Simulation summary

r2SCAN+rVV10 predicts that MgZnBe2Te4 (P21) has a density of 4.88 g/cm³, an energy above competing phases of 30 meV/atom and a cohesive energy of 3.25 eV/atom.
r2SCAN meta-GGA gives Ba2(SO4)2·H2O (P1) a calculated band gap of 6.1 eV.
r2SCAN meta-GGA gives trigonal MnBiLaO₆(21̄1̄2) surface (P3̄1c, No. 163) (remark: may be polar) a surface energy of 0.9 J/m².
r2SCAN meta-GGA gives hexagonal Mo₇Nb₂C₆O₂N₂ (P6₃/mmc, No. 194) a volume of 11 Å³ per atom.